Compound & Space group & Case & Functional & Result & measured \\
\hline
Mn2GeRuO6 & R3 & - & r²SCAN+U & calculated E_gap 0.31 eV & - \\
Ru3Th7 & P63mc & - & DFT-r2SCAN & formation energy -0.42 eV/atom & formation enthalpy = -505.4 kJ/mol (hexagonal, 298 K) \\
MnLiS2 & I-42d & - & r²SCAN+rVV10 & magnetization M 0.00 μB/atom & - \\
SrRa7O8 & P4/mmm & - & r²SCAN+rVV10 & formation energy -2.63 eV/atom & - \\
CuK3Ge4 & Pmmn & - & DFT-PBE & formation energy -0.20 eV/atom & - \\
SnRhNiMn & F-43m & - & DFT-PBE & formation energy -0.23 eV/atom & - \\
CrHf2O6 & P42/mnm & - & DFT-PBE & maximum local magnetic moment 1.72 μ_B; saturation magnetic polarisation J_s 0.22 T; magnitude of the spin polarization at the Fermi level 100 %; magnetic energy difference ΔE = E_other − E_FM (lowest-energy other order) 11 meV per magnetic atom & - \\
VLiO3 & C2/m & non-spin-polarized & r²SCAN+U & calculated density 3.04 g/cm^3 & VLiO3 (monoclinic, C2/c): density = 3.0005 g/cm³ \\